Calculated properties

- a-InGaZnO (In:Ga:Zn = 2:3:1), O atom (bonded to 2 In and 2 Zn; 2.98 Å from the defect) at interstitial H (charge +1; as a hydroxyl; nearest metals Ga at 2.6 Å, In at 2.7 Å, In at 2.7 Å, Zn at 3.2 Å and Ga at 3.2 Å): LAK on r²SCAN geometries (remark: such values missed their lab check; a learned potential made the glass; includes a lasting rearrangement of the glass) C_Q (e²qQ/h) of ¹⁷O -1.66 MHz